Calculated properties

formula & space group & functional & result \\
\hline
triclinic C$_{15}$H$_{23}$AlSi & P$\bar{1}$, triclinic & r²SCAN+rVV10 & average volume of aluminum atoms by Bader partitioning 5.2 Å^3; average volume of silicon atoms by Bader partitioning 4.5 Å^3; average volume of carbon atoms by Bader partitioning 12.1 Å^3; average volume of hydrogen atoms by Bader partitioning 7.4 Å^3 \\
monoclinic Ir$_{3}$Sn$_{2}$Ge$_{2}$ & C2/m, monoclinic & DFT-r2SCAN & average volume of iridium atoms by Bader partitioning 20.6 Å^3; average volume of tin atoms by Bader partitioning 17.8 Å^3; average volume of germanium atoms by Bader partitioning 16.1 Å^3 \\
monoclinic SrY$_{2}$RhO$_{6}$ & P2$_{1}$/c, monoclinic & DFT-r2SCAN & average volume of yttrium atoms by Bader partitioning 13.1 Å^3; average volume of strontium atoms by Bader partitioning 16.3 Å^3; average volume of rhodium atoms by Bader partitioning 11.1 Å^3; average volume of oxygen atoms by Bader partitioning 13.8 Å^3 \\
rhombohedral LiV$_{2}$O$_{4}$ & R$\bar{3}$m, rhombohedral & r²SCAN+U & average volume of lithium atoms by Bader partitioning 3.0 Å^3; average volume of vanadium atoms by Bader partitioning 7.2 Å^3; average volume of oxygen atoms by Bader partitioning 13.1 Å^3 \\
hexagonal NaCaI$_{3}$ & P$\bar{6}$c2, hexagonal & r²SCAN+rVV10 & average volume of sodium atoms by Bader partitioning 10.2 Å^3; average volume of calcium atoms by Bader partitioning 14.5 Å^3; average volume of iodine atoms by Bader partitioning 54.2 Å^3 \\
tetragonal MgAg$_{2}$Al & P4/mmm, tetragonal & DFT-r2SCAN & average volume of magnesium atoms by Bader partitioning 6.1 Å^3; average volume of silver atoms by Bader partitioning 25.4 Å^3; average volume of aluminum atoms by Bader partitioning 11.0 Å^3 \\
tetragonal RbSrBrCl$_{2}$ & P4/mbm, tetragonal & r²SCAN+rVV10 & average volume of rubidium atoms by Bader partitioning 31.9 Å^3; average volume of strontium atoms by Bader partitioning 18.3 Å^3; average volume of bromine atoms by Bader partitioning 46.4 Å^3; average volume of chlorine atoms by Bader partitioning 37.4 Å^3 \\
monoclinic Hf$_{3}$Cu$_{4}$Zn$_{2}$ & C2/m, monoclinic & DFT-r2SCAN & average volume of hafnium atoms by Bader partitioning 14.6 Å^3; average volume of copper atoms by Bader partitioning 15.7 Å^3; average volume of zinc atoms by Bader partitioning 15.5 Å^3 \\
Mg2Ir2In & P4/mbm & DFT-r2SCAN & average volume of magnesium atoms by Bader partitioning 6.1 Å^3; average volume of iridium atoms by Bader partitioning 29.3 Å^3; average volume of indium atoms by Bader partitioning 20.6 Å^3 \\
orthorhombic YNbNi$_{10}$ & Pmmm, orthorhombic & DFT-r2SCAN & average volume of yttrium atoms by Bader partitioning 14.0 Å^3; average volume of niobium atoms by Bader partitioning 14.4 Å^3; average volume of nickel atoms by Bader partitioning 12.3 Å^3 \\
γ-MnO$_{2}$ & C2/m, monoclinic & r²SCAN+U & average volume of manganese atoms by Bader partitioning 6.6 Å^3; average volume of oxygen atoms by Bader partitioning 11.2 Å^3 \\
monoclinic Mg$_{2}$NiO$_{3}$ & C2/m, monoclinic & r²SCAN+U & average volume of magnesium atoms by Bader partitioning 4.4 Å^3; average volume of nickel atoms by Bader partitioning 8.6 Å^3; average volume of oxygen atoms by Bader partitioning 12.6 Å^3 \\
rhombohedral Ca$_{2}$La$_{3}$Sb$_{3}$O$_{14}$ & R$\bar{3}$m, rhombohedral & DFT-r2SCAN & average volume of calcium atoms by Bader partitioning 11.7 Å^3; average volume of lanthanum atoms by Bader partitioning 18.2 Å^3; average volume of antimony atoms by Bader partitioning 9.2 Å^3; average volume of oxygen atoms by Bader partitioning 14.3 Å^3 \\
tetragonal Ti$_{3}$Ni$_{4}$Sb$_{4}$ & I$\bar{4}$2m, tetragonal & DFT-r2SCAN & average volume of titanium atoms by Bader partitioning 10.7 Å^3; average volume of nickel atoms by Bader partitioning 15.9 Å^3; average volume of antimony atoms by Bader partitioning 26.2 Å^3 \\
orthorhombic RbGe$_{2}$SiP$_{3}$ & Pmc2$_{1}$, orthorhombic & r²SCAN+rVV10 & average volume of rubidium atoms by Bader partitioning 29.5 Å^3; average volume of germanium atoms by Bader partitioning 22.2 Å^3; average volume of silicon atoms by Bader partitioning 13.3 Å^3; average volume of phosphorus atoms by Bader partitioning 30.1 Å^3 \\
orthorhombic SrPd$_{5}$As$_{2}$ & Immm, orthorhombic & DFT-r2SCAN & average volume of strontium atoms by Bader partitioning 18.2 Å^3; average volume of palladium atoms by Bader partitioning 18.5 Å^3; average volume of arsenic atoms by Bader partitioning 17.1 Å^3 \\